Calculated properties

* monoclinic Pt₃Se₄Te₂ [No. 8], free-standing 2D crystal, 1 layer thick: rVV10 (remark: doubtful) ionization potential 5.1 eV
* AlB2-type USi₂, (112̄0) face, 6.0-Å-thick slab: LDA (remark: doubtful: it includes the strain energy of another functional's geometry) surface energy 1.6 J/m²
* tetragonal intermetallic Ti₄Mo₂CoNi [No. 139]: HSE06 density of states within about 0.4 eV of the Fermi level 0.675 states/eV per atom
* monoclinic NbW₃Se₆Te₂ [No. 6], substitutional Ta on the W site (site 1 of 3), 1 out of 6: r2SCAN+rVV10 density of states within about 0.4 eV of the Fermi level 0.407 states/eV per atom